First-principles data

LuWO5 (space group C2/c, monoclinic), element: O, face: (1 0 0) / r2SCAN+U / formation energy of a surface O vacancy: -0.73 eV
Sr3Co8Si4 (space group I4/mmm) / DFT (r2SCAN) / average surface energy of the equilibrium crystal shape: 0.74 J/m² / percentage of total facet area from the dominant form in the equilibrium morphology: 60 % / equilibrium morphology flatness: 3.22 / elongation of the Wulff shape: 1 / particle sphericity from the Wulff construction: 0.74 / formation energy ΔEf for a 5 nm crystallite: -0.153 eV per atom
monoclinic CoV2O6 / r2SCAN+U / shear modulus G: 39 GPa / tensile modulus: 96 GPa
Hf2(BO4)(PO4) (space group I-4, tetragonal) / hybrid DFT (HSE06) / calculated energy gap: 5.52 eV
NiBe16Si16As32 (space group P2), interstitial H / the study of a defect (r2SCAN, against HSE06's band edges) / defect formation energy at mid-gap under the most favorable growth conditions: 1.72 eV
K16Cd8OTe15 (space group Pmn2_1, orthorhombic), (010) slab / DFT (r2SCAN) / r2SCAN molecular adsorption energy of H2O: -0.62 eV
Ag6BiSbS8 (space group P-42m, tetragonal) / hybrid DFT (HSE06) / calculated Eg^SOC: 0.27 eV
Ga2SiSe4 (space group I222, orthorhombic) / r2SCAN+rVV10 / average surface energy of the equilibrium crystal shape: 0.28 J/m² / percentage of total facet area from the dominant form in the equilibrium morphology: 40 % / equilibrium morphology flatness: 1.04 / elongation of the Wulff shape: 3.26 / particle sphericity from the Wulff construction: 0.81 / formation energy ΔEf for a 5 nm crystallite: -0.418 eV per atom
KInSe2 (space group C2/c, monoclinic), (101) slab, against: water / HSE06, as a correction to r2SCAN+rVV10 (remark: a learned potential puts a cut that couldn't be used 0.11 J/m² lower) / IP (HSE06): 5.54 eV / E_vac − EC (HSE06): 3.00 eV
Ba6Os2ON6 (space group R-3, rhombohedral) / DFT (r2SCAN) (remark: the magnetic order is undecided) / magnetization M: 0.13 μB per atom
MoN (space group Pnma), (011) surface, slab: large / RPBE / RPBE-calculated adsorption energy E_ads for CO: -0.94 eV
MgGa2O4 (space group P4122) / hybrid DFT (HSE06) / magnetization M: 0.00 μB per atom